formula; case; theory; remark; result
α-cristobalite SiO2(101) with 4.9 Q3 silanols (single Si-OH) per nm²; "reaction O-Ni(acac)* + N2H4 → O-Ni(NHNH2)* + Hacac (co-reactant's ligand exchange; following O-H* + Ni(acac)2 → O-Ni(acac)* + Hacac; the grafted Ni is bonded to one O and one OH of the surface), cell cross-section 1.63 nm² parallel to the surface"; RPBE//r2SCAN+rVV10; "r2SCAN+rVV10 missed its lab check on barriers; a spin crossing wasn't calculated"; "E_act, greatest rise from an energy minimum to a first-order saddle point 1.18 eV; apparent activation energy (TS relative to the separated reactants) 0.25 eV; reverse activation energy, taken as the largest rise from a minimum to a saddle point 0.18 eV; overall activation energy, largest rise from any state to a later one, with desorption included 1.18 eV"
hydroxylated (0001) surface of α-Al2O3 with a bridging OH density of 15.3 nm⁻²; "reaction O-AlMe2* + N2O → O-AlMe(OMe)* + N2 (oxidant's insertion; following O-H* + AlMe3 → O-AlMe2* + CH4; the grafted Al is bonded to one O and one OH of the surface), cell cross-section 1.37 nm² parallel to the surface"; r2SCAN+rVV10; not checked against measurements; "activation energy with respect to the adsorbed reactant 1.49 eV; apparent activation energy (TS relative to the separated reactants) 1.13 eV; reverse barrier from the adsorbed products 4.53 eV; overall activation energy, largest rise from any state to a later one, with desorption included 1.49 eV"
H/Si(110) at a coverage of one H on every top-layer Si atom; etch step (*Si)(*SiH)2Si(NH2) + HCl(g) → (*Si)(*SiH)SiCl(NH2) + *SiH2 (HCl breaking the Si-Si chain bond), computational cell spanning 1.25 nm² in the surface plane; HSE06-D3(BJ)//r2SCAN+rVV10 with a CCSD(T) cluster correction; r2SCAN+rVV10 missed its lab check on barriers; "reaction barrier measured from the adsorbed initial state 1.81 eV; E(TS) − E(separated reactants) 1.50 eV; reverse barrier 0.56 eV"
BSG dielectric containing four boron atoms per 15 silicon atoms (represented by Si30B8O72); reaction Si-O + NH3 → Si-NH2 + H-O of one molecule with one Si-O bond, single typical site: bond length 1.61 Å, Si under attack with 4 O neighbors, departing O with 2 Si neighbors and a bond angle of 153°; rev-vdW-DF2 on r2SCAN+rVV10 geometries; "barely checked against measurements; the glass is a bond-switching model; other bonds change too; probably about 0.2 eV too low, to judge by coupled cluster on molecules; includes the molecule's move from another atom, where it may react more easily"; barrier to reaction from the molecule's energetically most favourable state beside the bond 2.22 eV